First-principles data

Within optB88-vdW, Pb substituting for Pd in PdAl2 [Fm-3m] (1 in 16) (remark: doubtful: it includes the strain energy of another functional's geometry) is found to have a substitution energy E_sub of 2.63 eV.

A neutral Pd-site vacancy (V_Pd) in Hf-Rh-Pd-Sn compound HfRhPdSn [F4̄3m] (relative to the pure elements, supercell of 32 atoms) was studied in optB86b-vdW (remark: doubtful: it includes the strain energy of another functional's geometry), where its E_f equals 0.89 eV.

Ga substituting for Zn in Sc2TiZnN [P2/m] (1 in 6) was studied in HSE, where its substitution energy E_sub equals -0.87 eV.

Neutral interstitial H (Hᵢ) in In₃Al₂NP₄ [Cm] (relative to the pure elements, supercell of 30 atoms) was studied in r2SCAN+D3(BJ) (remark: doubtful: it includes the strain energy of another functional's geometry), where its E_f equals 0.33 eV.

The (110) surface of Ir4Ni5 [I4/mmm] (22.0 Å film) was studied in GGA-PBEsol, where its surface formation energy equals 2.87 J/m2.

An ultrathin sheet of CoTeMoO₆ [P2₁2₁2] (1 layer thick) was studied in HSE (remark: not the ground state; doubtful: it includes the strain energy of another functional's geometry), where its enthalpy of formation equals -1.53 eV per atom.

MgAg₂GeS₄ [I4̄] was studied in r²SCAN, where its theoretical bandgap energy equals 1.74 eV.

Na2ThP2 [P-3m1] was studied in r²SCAN, where its mean atomic volume equals 24.6 Å³/atom.

the Ta-W-Mo compound TaWMo₅ [I4mm] was studied in HSE03, where its average DOS within approximately ±0.4 eV of the Fermi level equals 0.375 states/eV per atom.

Within r²SCAN, a neutral Pt-on-Fe antisite defect (Pt_Fe) (next to 4 Co and 10 Fe) in Fe-Co-Pt compound Fe₉Co₂Pt [P4/mmm] (supercell size: 24 atoms) is found to have a max. displacement of host atoms of 0.058 Å.

Within r2SCANh, a neutral O-site vacancy (V_O) (4-fold site) in actinium scandium oxide (AcScO₃) [Imma] (supercell size: 30 atoms) is found to have a theoretical maximum bandgap in the neighbourhood of the Fermi energy of 3.115 eV and a theoretical energy gap between occupied and unoccupied states of 2.038 eV.

Cl substituting for O (site 11 of 14) in La2Si2O7 [P1] (1 in 28) was studied in r²SCAN, where its substitution energy E_sub equals 5.81 eV.

Within HSE, the (001) surface of CsHg2GaTe4 [I222] (9.4 Å film) is found to have a theoretical minimum direct energy gap of 2.450 eV.

Within HSE, a neutral P vacancy in RbKAgP [P21/m] (32-atom cell) (remark: doubtful) is found to have a total magnetic moment per cell of 0.250 μB and a largest local magnetic moment (spin contribution) of 0.010 μB.

ordered Ba₀.₇₅Ca₀.₂₅S [Cmmm] was studied in r²SCAN, where its Debye temperature derived from elastic moduli equals 281.9 K.

Within HSE, the (110) facet of Nb-Rh-Co-Ga compound NbRhCoGa [F4̄3m] (4.3 Å thick film) is found to have an average DOS within approximately ±0.2 eV of the Fermi level of 0.299 states/eV per atom, a spin polarization near the Fermi level of 10.25 % and a largest local magnetic moment (spin contribution) of 1.602 μB.

A (101̄0)-oriented slab of calcium gold antimonide (Ca₆AuSb₂) (around 14 Å in thickness, indices relative to the ordered structure's axes, outermost Ca exchanged for Sr) was studied in r²SCAN, where its WF equals 2.31 eV.

Within r²SCAN, magnesium lanthanum rhodium silicide (MgLa₂Rh₄Si₃) [P4̄m2] is found to have a lattice constant a of 4.171 Å and a c lattice constant of 10.36 Å.

An ultrathin sheet of ordered GeSe₀.₇₅Te₀.₂₅ [P2₁/m] (1 layer thick) was studied in HSE, where its theoretical bandgap energy equals 1.59 eV.

The (101̄0) facet of Nb-Ru-Co compound Nb₂RuCo₃ [P6₃/mmc] (12.4 Å thick film) was studied in r²SCAN, where its WF equals 4.14 eV.

the Fr₃OI(101̄0) surface [P6₃/mmc] (14.1 Å thick film) was studied in PET-MAD-S 1.6 (machine-learned potential), where its surface formation energy equals 0.08 J/m2.

Within r²SCAN, titanium molybdenum aluminum carbide (TiMoAlC) [P6₃mc] is found to have an average DOS within approximately ±0.2 eV of the Fermi level of 0.436 states/eV per atom.

Within DFT-LDA, Au at the Sn position (Au_Sn) in Ag₂SnSiTe₄ [Fmm2] (site fraction 1/4) is found to have a theoretical energy gap between occupied and unoccupied states of 0.000 eV.

A neutral Sn-site vacancy (V_Sn) (next to 2 Se and 1 Te) in Sn₃Ge₅Se₅Te₃ [Pm] (relative to the pure elements, supercell of 32 atoms) was studied in PET-OMat-S (machine-learned potential) (remark: doubtful: it includes the strain energy of another functional's geometry), where its E_f equals 1.23 eV.